DFT results

Calculations on gaseous AlCl2(hmds) (name: (bis(trimethylsilyl)amido)dichloroaluminium) with ωB97M-V//ωB97X-D3(BJ) yield an energy change of the cation on relaxation from the neutral geometry of -0.57 eV.

Calculations on gaseous CoH(cod) (name: (1,5-cyclooctadiene)hydridocobalt) with ωB97M-V//ωB97X-D3(BJ) (remark: a ground state's spin is unsure; spin-contaminated) yield a cation energy change on optimisation from the neutral molecule's geometry (cation isomerises) of -0.44 eV.